Computed values

Compound & Space group & System & Functional & Remark & Result \\
\hline
post-perovskite IrNaO3 & - & structure optimized with r2SCAN, axes chosen so that b > c > a & HSE06 + Boltzmann transport with a constant relaxation time & the same calculation in r2SCAN missed its lab check on Hall coefficients for a constant mean free path; so anisotropic that a polycrystal's value can lie far from the mean; numerically unsure, as it hardly conducts in one direction & low-field ordinary Hall constant at 295 K for a field applied along the a direction (positive if hole-like) -3.76 ×10⁻¹⁰ m³/C; ordinary R_H (B ∥ b, B → 0, 295 K) -1.44 ×10⁻¹⁰ m³/C; low-field ordinary Hall coeff. (295 K, B ∥ c, n-type negative) 2.82 ×10⁻¹⁰ m³/C; directionally averaged low-field Hall coefficient R_0 at T = 295 K -0.792 ×10⁻¹⁰ m³/C \\
TiNiSi-type SnPtLa & Pnma, #62 & after r2SCAN structural relaxation, unit cell with b < a < c & HSE06 + Boltzmann transport with a constant relaxation time & the same calculation in r2SCAN missed its lab check on Hall coefficients for a constant mean free path; the mean Hall coefficient's sign depends on the scattering that is assumed; so anisotropic that a polycrystal's value can lie far from the mean & low-field ordinary Hall constant at 295 K for a field applied along the a direction (positive if hole-like) 6.46 ×10⁻¹⁰ m³/C; ordinary R_H (B ∥ b, B → 0, 295 K) -1.81 ×10⁻¹⁰ m³/C; low-field ordinary Hall coeff. (295 K, B ∥ c, n-type negative) 6.67 ×10⁻¹⁰ m³/C; directionally averaged low-field Hall coefficient R_0 at T = 295 K 3.77 ×10⁻¹⁰ m³/C \\
Ta3Ga2 & P4/mbm & r2SCAN structure & r2SCAN + Boltzmann transport with a constant relaxation time & this method missed its lab check on Hall coefficients for a constant mean free path; so anisotropic that a polycrystal's value can lie far from the mean & low-field ordinary Hall constant at 295 K for a field applied along the a direction (positive if hole-like) 3.42 ×10⁻¹⁰ m³/C; low-field ordinary Hall coeff. (295 K, B ∥ c, n-type negative) 0.035 ×10⁻¹⁰ m³/C; directionally averaged low-field Hall coefficient R_0 at T = 295 K 2.29 ×10⁻¹⁰ m³/C \\
CsCl-type ZnRh & - & crystal structure from r2SCAN & LAK + Boltzmann transport with a constant relaxation time & the same calculation in r2SCAN missed its lab check on Hall coefficients for a constant mean free path & ordinary R_H at 295 K (low-field limit, negative if electron-like) 1.40 ×10⁻¹⁰ m³/C \\
IrLaSi & P2_13, #198 & crystal structure from r2SCAN & HSE06 + Boltzmann transport with a constant mean free path & the same calculation in r2SCAN missed its lab check & ordinary R_H at 295 K (low-field limit, negative if electron-like) 9.15 ×10⁻¹⁰ m³/C \\
Al4La & I4/mmm, #139 & crystal structure from r2SCAN & r2SCAN + SOC + Boltzmann transport with a constant relaxation time & the same calculation in r2SCAN missed its lab check on Hall coefficients for a constant mean free path & low-field ordinary Hall constant at 295 K for a field applied along the a direction (positive if hole-like) 3.26 ×10⁻¹⁰ m³/C; low-field ordinary Hall coeff. (295 K, B ∥ c, n-type negative) 6.13 ×10⁻¹⁰ m³/C; directionally averaged low-field Hall coefficient R_0 at T = 295 K 4.22 ×10⁻¹⁰ m³/C \\
Al3Y2Si2 & C2/m, #12 & r2SCAN-relaxed structure, b < c < a & r2SCAN + SOC + Boltzmann transport with a constant relaxation time & the same calculation in r2SCAN missed its lab check on Hall coefficients for a constant mean free path & directionally averaged low-field Hall coefficient R_0 at T = 295 K 4.91 ×10⁻¹⁰ m³/C \\
Sn7Ir5 & I4mm, #107 & crystal structure from r2SCAN & r2SCAN + Boltzmann transport with a constant relaxation time & this method missed its lab check on Hall coefficients for a constant mean free path & low-field ordinary Hall constant at 295 K for a field applied along the a direction (positive if hole-like) 9.84 ×10⁻¹⁰ m³/C; low-field ordinary Hall coeff. (295 K, B ∥ c, n-type negative) 10.7 ×10⁻¹⁰ m³/C; directionally averaged low-field Hall coefficient R_0 at T = 295 K 10.1 ×10⁻¹⁰ m³/C \\